[HSE] a Ge vacancy with added 3 H near the interface of pseudomorphic Si0.5Ge0.5 on Si(001), 3.5 Å into the Si0.5Ge0.5 from interface 1 (remark: one site in one model; a nearby site is lower; a lower state of another sort isn't counted; not checked against measurements): binding energy (positive if bound) relative to 3 separate atoms of interstitial H 8.1 Å into the Si0.5Ge0.5 (Fermi level at the VBM of Si0.5Ge0.5) = 5.41 eV
[GGA-PBEsol] Cu₂Al₃ intermetallic (P3̄m1, No. 164), Cl at a vacancy of Cu near Cu on Al's site, replacing one 1a Al atom (remark: not checked against measurements): formation energy relative to that of off-center Cl on Al's site, at the 1a Al site = -0.27 eV
[rev-vdW-DF2] MoO2F2 adsorbed on Mo(110) precovered with 10.7 Si per nm², 1.12 nm² cell (remark: this method missed its lab check on clean surfaces; the surface itself rearranges; an adsorbed state may be short-lived; it may split as it lands): adsorption energy relative to that on the clean surface (positive = destabilized) = 1.87 eV
[GGA-PBEsol] Ru₃₆Al₂₄C₄₀ in amorphous form, from a melt-quench simulation (remark: some light atoms bonded to each other; not fully relaxed; a learned potential made the glass): electronic density of states at the Fermi energy = 0.35 states/(eV atom)
[ωB97M-V/SMD//B3LYP-D4] the aqueous oxidation of the Al-N bond of Al(OH)2(H2O)-NH2 (a cluster model of AlN) by H2O2, 3 further explicit waters, etchant at 1 mol/L, multistep oxidation (remark: this method missed its lab check; probably too high, as this functional overestimates saddles with a long O-O bond; the metal has fewer neighbors than in many solids, so may react far more easily than its film; the metal may hold too few waters; ωB97M-V's barriers on metals are below measured ones): in vacuo electronic energy contribution to the free energy of activation at 25 °C = -23.7 kJ/mol, contribution of implicit solvation to the free energy of activation at 25 °C = 121.2 kJ/mol, ZPE contribution to ΔG‡ at 25 °C = 0.9 kJ/mol, thermal enthalpy contribution to the Gibbs free energy of activation at 25 °C = -1.7 kJ/mol, activation entropy term −TΔS‡ at 25 °C = 53.9 kJ/mol
[HSE] substitutional C at the O site with added H near the interface between amorphous Al₂O₃ and bixbyite In₂O₃(001), z = 0.4 Å into amorphous Al₂O₃, with z = 0 at interface 1 (remark: one site in one model): total spin moment in charge state +3 = 0.00 μB
[ωB97X-D3(BJ)] gas-phase ligand-exchange reaction RhF₆ + SiH₃N(CH₃)₂ → Rh(N(CH₃)₂)F₅ + SiH₃F (remark: spin-contaminated): reaction entropy change ΔS at 298 K and a pressure of 1 bar = 0.0 J/(mol K), ZPE contribution to the enthalpy of reaction = -5.2 kJ/mol
[PBE0-D3(BJ)/SMD//B3LYP-D4 with no outer waters] aqueous conversion of [Ge(H3SiO4)2(OH)4]²⁻ (octahedral, singlet, ligand bound by 2 O, protonated at O ×6) to [Ge(H2SiO4)(H3SiO4)(OH)3]²⁻ (trigonal bipyramidal, singlet, ligand bound by 2 O, protonated at O ×5), balanced by liquid water; ligand, in any protonation state: silicate (remark: not checked against measurements): standard Gibbs energy change (ΔG°, 25 °C) = -6.1 kJ/mol